Simulation summary

Ta2CrB2 in P4/mbm, (100) surface, no spin by DFT (r2SCAN) -> γ_surf 3.99 J/m2
tetragonal Al2GeTe(1 0 1) slab in I-42d, tetragonal by r²SCAN+rVV10 (remark: may be polar) -> γ_surf 0.90 J/m2
orthorhombic La5Ge3N(1 1 0) slab in Pnma, orthorhombic by r²SCAN+rVV10 -> γ_surf 1.07 J/m2
Zn16PbSi16Sb31 in C2, (20-1) surface by DFT (r2SCAN) -> γ_surf 0.68 J/m2
CaSb2S2F4 in I4/mmm, (110) surface by DFT (r2SCAN) (remark: perhaps lowered by a distortion) -> γ_surf 0.32 J/m2
orthorhombic Pt5VTi2(0 2 1) slab in Ibam, orthorhombic by DFT (r2SCAN) -> γ_surf 1.94 J/m2
hexagonal Pt8Ca2P(0001) slab in P-6m2, hexagonal by DFT (r2SCAN) -> γ_surf 1.29 J/m2
tetragonal cerium tetraboride (CeB4) in P4/mbm, tetragonal, (1 1 1) face by r²SCAN+rVV10 -> γ_surf 2.41 J/m2
fcc elemental magnesium(0 0 1) slab by DFT (r2SCAN) -> γ_surf 0.79 J/m2 [expt.: Mg (P63/mmc): mean surface energy 0.79 J/m²]
BaZnO2 in Cmcm, (132) surface by DFT (r2SCAN) -> γ_surf 0.80 J/m2
orthorhombic Ti2MgN3(1 0 1) slab in Pnma, orthorhombic by DFT (r2SCAN) -> γ_surf 1.52 J/m2
tetragonal TiZr4SiSb2(3 1 0) slab in I4/mcm, tetragonal by DFT (r2SCAN) -> γ_surf 1.64 J/m2
orthorhombic AuSi(1 0 0) slab in Cmcm, orthorhombic by r²SCAN+rVV10 -> γ_surf 0.85 J/m2
triclinic AlGa2AsTe3(0 1 0) slab in P1, triclinic by DFT (r2SCAN) -> γ_surf 0.38 J/m2
cubic AlPt2Mg(1 1 0) slab in Fm-3m, cubic by DFT (r2SCAN) -> γ_surf 1.17 J/m2
orthorhombic Ir3RuNb2(1 5 1) slab in Cmmm, orthorhombic by DFT (r2SCAN) -> γ_surf 3.00 J/m2
hexagonal InFe3Ge2(11-21) slab in P6/mmm, hexagonal by DFT (r2SCAN) -> γ_surf 1.45 J/m2
orthorhombic Ni2Hf3Si3(1 3 1) slab in Cmcm, orthorhombic, treated as non-magnetic by DFT-LDA -> γ_surf 2.37 J/m2
rhombohedral Sc4N3(0001) slab in R-3m, rhombohedral by DFT (r2SCAN) -> γ_surf 1.69 J/m2
orthorhombic Hf3O3N2(0 2 3) slab in Cmcm, orthorhombic by DFT (r2SCAN) -> γ_surf 1.29 J/m2
monoclinic WCoSmNaO6(0 0 1) slab in P2_1, monoclinic by r²SCAN+U+rVV10 -> γ_surf 0.96 J/m2
tetragonal Ga4CdRh5(1 1 1) slab in P4/mmm, tetragonal by DFT (r2SCAN) -> γ_surf 1.66 J/m2
monoclinic SnPt2K2(1 0 1) slab in C2/c, monoclinic by r²SCAN+rVV10 -> γ_surf 0.68 J/m2
rhombohedral KNbO3 in R3m, (10-11) surface by r²SCAN+rVV10 (remark: may be polar) -> γ_surf 1.11 J/m2
tetragonal CaNaAs(0 0 1) slab in P4/nmm, tetragonal by r²SCAN+rVV10 (remark: perhaps lowered by a distortion) -> γ_surf 0.44 J/m2
NiTaO4 in I41md, (310) surface by DFT (r2SCAN) (remark: may be polar) -> γ_surf 1.12 J/m2
SrMg5 in P6/mmm, (11-21) surface by DFT (r2SCAN) -> γ_surf 0.70 J/m2
orthorhombic RuSc3C4(1 1 2) slab in Immm, orthorhombic by r²SCAN+rVV10 -> γ_surf 1.96 J/m2
monoclinic Ta12Gd3SbO36(1 0 0) slab in Cm, monoclinic by DFT (r2SCAN) -> γ_surf 1.07 J/m2
monoclinic ScSb15Br48(0 2 1) slab in Cm, monoclinic by r²SCAN+rVV10 -> γ_surf 0.17 J/m2
Bi3Cu4ScW8O32 in P-1, (1-10) surface by DFT (r2SCAN) -> γ_surf 0.61 J/m2
Y3Mg2Pd3 in P63/mcm, (0001) surface by DFT (r2SCAN) -> γ_surf 1.08 J/m2